Computed values

crystal & space group & case & method & remark & result \\
\hline
GaAlN$_{2}$ & P4/mmm & +1.6% biaxial strain in (001), no Poisson relaxation & DFT-PBEsol & without LO-TO splitting & highest-frequency Γ mode without LO–TO splitting 629 cm-1 \\
FeCoNi$_{2}$ & Pmm2 & (010) biaxial strain, ε = +2.4% & WC & - & magnetization M 1.41 Bohr magnetons per atom \\
copper zinc silicon selenide (Cu$_{2}$ZnSiSe$_{4}$) & I-4 & - & DFT-PBEsol & - & cell volume per atom 20.7 Å^3/atom \\
Cd$_{2}$OS & P3m1 & (0001) biaxial strain, ε = +3.6% & optB86b-vdW & - & cell volume per atom 21.4 Å^3/atom \\
WPI & - & freestanding sheet, ε$_{biax}$ = -1.5% in plane & MACE-MPA-0 (machine-learned potential) & - & lowest q = 0 optical phonon frequency ν$_{opt}$ (minus sign if imaginary) 106.5 cm-1 \\
CsBaClBr2 & P4/mmm & - & MACE-MPA-0+D3(BJ) (machine-learned potential) & - & cell volume per atom 47.0 Å^3/atom \\
MgAg6Cl8 & Fm-3m & - & PET-OMat-S (machine-learned potential) & - & formation energy -0.87 eV per atom \\
tungsten sulfide selenide (WSeS) & - & freestanding sheet, +0.75% uniaxial strain along the shortest lattice vector & DFT-PBE & doubtful & ionization potential 5.23 eV \\
bismuth(III) chloride (BiCl$_{3}$) & - & freestanding sheet, ε$_{biax}$ = +2.4% in plane & HSE06@PBE & - & CBM depth below vacuum 4.15 eV \\
TaV$_{3}$O$_{8}$ & Cmmm & (100) biaxial strain, ε = -1.6% & PET-OMat-S (machine-learned potential) & - & strain energy 10.13 meV atom⁻¹; average in-plane stress (tensile positive) -9.711 GPa \\
Ti$_{4}$S$_{5}$TeSe$_{2}$ & Cm & in the unit cell of Sn$_{4}$S$_{5}$TeSe$_{2}$ & DFT (LDA) & doubtful: the gap is so narrow that the bands may be crossed or inverted & calculated band gap E$_{g}$ 0.07 eV \\
Ga$_{5}$AlAs$_{6}$ & Pmm2 & - & HSE06@PBE & - & calculated band gap E$_{g}$ 1.45 eV \\